Simulation summary

At the r2SCAN+U level, CrZnTlF6 (space group P312, #149) shows a closest Cr–F contact distance of 1.92 angstrom, a closest Zn–F contact distance of 2.04 angstrom and a closest Tl–F contact distance of 2.78 angstrom.
According to r2SCAN, GaZn6Ca12 (space group Im-3, #204) has a shortest Zn–Zn distance of 2.53 angstrom, a closest Ca–Zn contact distance of 2.99 angstrom and a closest Ca–Ga contact distance of 3.56 angstrom.
At the r2SCAN level, Zn7Au (space group Fm-3m, #225) shows a closest Au–Zn contact distance of 2.74 angstrom and a shortest Zn–Zn distance of 2.74 angstrom.
At the r2SCAN level, MgTl2Li2F6 (space group R-3m, #166) shows a closest Li–F contact distance of 1.78 angstrom, a closest Mg–F contact distance of 2.00 angstrom and a closest Tl–F contact distance of 2.74 angstrom.
At the r2SCAN level, Ga2ZnRh4Ni (space group P4/mmm, #123) shows a closest Ni–Rh contact distance of 2.56 angstrom, a closest Rh–Ga contact distance of 2.56 angstrom and a closest Rh–Zn contact distance of 2.59 angstrom.
At the r2SCAN level, FrHF3 (space group P21/c, #14) shows a closest H–F contact distance of 1.06 angstrom, a shortest F–F distance of 1.51 angstrom and a closest Fr–F contact distance of 3.04 angstrom.
According to r2SCAN, RuZrBa2O6 (space group Fm-3m, #225) has a closest Ru–O contact distance of 2.00 angstrom, a closest Zr–O contact distance of 2.09 angstrom and a closest Ba–O contact distance of 2.90 angstrom.
At the r2SCAN+rVV10 level, C10H14S2 (space group C2/c, #15) shows a closest C–H contact distance of 1.08 angstrom, a shortest C–C distance of 1.39 angstrom and a closest C–S contact distance of 1.80 angstrom.
According to r2SCAN+rVV10, C7H6O2 (space group P21/c, #14) has a closest H–O contact distance of 1.00 angstrom, a closest C–H contact distance of 1.08 angstrom, a closest C–O contact distance of 1.24 angstrom and a shortest C–C distance of 1.38 angstrom.
At the r2SCAN+rVV10 level, La2Te (space group I4/mmm) shows a shortest La–La distance of 3.24 angstrom and a closest La–Te contact distance of 3.32 angstrom.
At the r2SCAN+rVV10 level, ThPbTe3 (space group P21/m, #11) shows a closest Pb–Te contact distance of 3.10 angstrom and a closest Th–Te contact distance of 3.18 angstrom.
At the r2SCAN+U level, TiCu3La6Sr2O16 (space group Cmmm, #65) shows a closest Ti–O contact distance of 1.90 angstrom, a closest Cu–O contact distance of 1.91 angstrom, a closest La–O contact distance of 2.29 angstrom and a closest Sr–O contact distance of 2.60 angstrom.
At the r2SCAN level, Ga3Cu2Mg3 (space group Cmcm, #63) shows a closest Cu–Ga contact distance of 2.41 angstrom, a closest Mg–Cu contact distance of 2.80 angstrom and a closest Mg–Ga contact distance of 2.80 angstrom.
According to r2SCAN, In2Zn2Sr3 (space group C2/m, #12) has a shortest Zn–Zn distance of 2.57 angstrom, a closest Zn–In contact distance of 2.86 angstrom and a closest Sr–Zn contact distance of 3.27 angstrom.
According to r2SCAN, Ag5CeRa2S6 (space group C2/m, #12) has a closest Ag–S contact distance of 2.40 angstrom, a closest Ce–S contact distance of 2.87 angstrom and a closest Ra–S contact distance of 3.27 angstrom.
At the r2SCAN level, AgPdY2 (space group Fm-3m, #225) shows a closest Y–Ag contact distance of 3.08 angstrom and a closest Y–Pd contact distance of 3.08 angstrom.
At the r2SCAN+rVV10 level, RhO2F4 (space group P-1, #2) shows a shortest O–O distance of 1.19 angstrom and a closest Rh–F contact distance of 1.87 angstrom.
According to r2SCAN+U, NiBiF5 (space group C2/c, #15) has a closest Ni–F contact distance of 1.96 angstrom and a closest Bi–F contact distance of 2.21 angstrom.
At the r2SCAN level, Ba3CuGa3 (space group C2/m) shows a closest Cu–Ga contact distance of 2.49 angstrom, a shortest Ga–Ga distance of 2.74 angstrom, a closest Ba–Cu contact distance of 3.37 angstrom and a closest Ba–Ga contact distance of 3.38 angstrom.
According to r2SCAN+U, Np2K3O5F2 (space group Cmcm, #63) has a closest Np–O contact distance of 2.09 angstrom, a closest Np–F contact distance of 2.33 angstrom, a closest K–F contact distance of 2.58 angstrom and a closest K–O contact distance of 2.90 angstrom.
At the r2SCAN level, Ga2PtLaSi (space group I4mm, #107) shows a closest Pt–Si contact distance of 2.34 angstrom, a closest Pt–Ga contact distance of 2.50 angstrom and a closest La–Si contact distance of 3.18 angstrom.
According to r2SCAN+U, FeSr2SbO6 (space group C2/m, #12) has a closest Sb–O contact distance of 1.98 angstrom, a closest Fe–O contact distance of 2.01 angstrom and a closest Sr–O contact distance of 2.54 angstrom.
At the r2SCAN level, Au2PdMg8 (space group C2/m, #12) shows a closest Mg–Pd contact distance of 2.69 angstrom and a closest Mg–Au contact distance of 2.73 angstrom.
At the r2SCAN level, CaBa3H7 (space group Cmcm, #63) shows a closest Ca–H contact distance of 2.31 angstrom and a closest Ba–H contact distance of 2.60 angstrom.
At the r2SCAN level, AlCa2SrO (space group P4/mmm, #123) shows a closest Ca–O contact distance of 2.41 angstrom, a closest Sr–O contact distance of 2.61 angstrom and a closest Sr–Al contact distance of 3.40 angstrom.
At the r2SCAN level, Zr2BaAs2O (space group P4/mmm, #123) shows a closest Zr–O contact distance of 2.15 angstrom, a closest Zr–As contact distance of 2.85 angstrom and a closest Ba–As contact distance of 3.57 angstrom.
At the r2SCAN+U level, monoclinic iron orthoniobate (space group P2/c, #13) shows a closest Nb–O contact distance of 1.89 angstrom and a closest Fe–O contact distance of 1.97 angstrom.
According to r2SCAN, Heusler Rh2MnGe (space group Fm-3m) has a closest Rh–Ge contact distance of 2.61 angstrom and a closest Rh–Mn contact distance of 2.61 angstrom.
According to r2SCAN, Zn17MgSr (space group R3m, #160) has a shortest Zn–Zn distance of 2.56 angstrom, a closest Mg–Zn contact distance of 3.06 angstrom and a closest Sr–Zn contact distance of 3.19 angstrom.
At the r2SCAN level, Zn2Ir2RuMgY3 (space group Amm2, #38) shows a closest Ru–Zn contact distance of 2.60 angstrom, a closest Mg–Ru contact distance of 2.68 angstrom, a closest Ir–Zn contact distance of 2.72 angstrom, a closest Y–Ru contact distance of 2.74 angstrom and a closest Y–Ir contact distance of 2.89 angstrom.
According to r2SCAN+U, Fe2Ca3O6 (space group I4/mmm, #139) has a closest Fe–O contact distance of 1.88 angstrom and a closest Ca–O contact distance of 2.23 angstrom.
According to r2SCAN, AgNi2Te3 (space group P-3m1) has a closest Ni–Te contact distance of 2.48 angstrom and a closest Ag–Ni contact distance of 2.74 angstrom.